{"compound": "Cu2 Pt1", "space_group": "P21/m, No. 11", "system": "(010) surface plane, 4.1 Å film", "method": "r2SCAN", "vacuum work function [eV]": 4.78}
{"compound": "orthorhombic copper germanium selenide", "system": "(010) surface plane, 11.9 Å film", "method": "PBE", "vacuum work function [eV]": 4.78}